Computed values

Calculations on an O atom (bonded to 1 In, 1 Ga and 1 Zn; 3.69 Å from the defect) at interstitial H (charge -1; as a hydroxyl; nearest metals Ga at 2.5 Å, Ga at 2.6 Å, Zn at 2.6 Å, In at 2.7 Å and Ga at 2.8 Å) in non-crystalline InGaZnO<sub>4</sub> formed by cooling at 270 kelvin per picosecond with LAK on r²SCAN geometries (remark: such values missed their lab check; a learned potential made the glass; it may ionize in a larger cell; metals trap two of the electrons, and in HSE06 such forms are almost never as stable as charge +1; includes a lasting rearrangement of the glass) yield a ¹⁷O quadrupole coupling C_Q (eQV_zz/h) of -4.02 MHz.